compound, system, functional, remark, result
"fluorinated monoclinic HfO2(-111), with 18.3 F per nm²", "reaction Hf* + 4 F* + NH3(g) → Hf vacancy + HfF4(NH3)(g) at a top Hf atom (originally bonded to already come out onto the surface, 6.3 Å from its site, and has 6 F), in a rebuilt form of the surface, 1.31 nm² cell", HSE06-D3(BJ)//r2SCAN+rVV10, "not checked against measurements; the surface has many rebuilt forms, and lower ones may exist; the surface is metastable, as it has a lower form", overall reaction energy per atom removed 1.58 eV
"SiO2 (amorphous, Si-CH3 coverage 4.1 nm⁻²)", "etch step (*O)3Si(CH3) + HCl(g) → (*O)2SiCl(CH3) + *OH (HCl breaking the Si-O back bond), at the Si that starts bonded to O at 1.62, O at 1.64, O at 1.67 and C at 1.85 Å, whose 1.62 Å bond breaks, 1.45 nm² cell", HSE06-D3(BJ)//r2SCAN+rVV10, one patch of a glass that a learned potential made; one site of one small amorphous model, "calculated gap of the thin slab with its surface states (before the step) 6.96 eV; highest occupied level of the slab (before the step, relative to vacuum) -7.94 eV; lowest unoccupied level of the slab (before the step, relative to vacuum) -0.98 eV"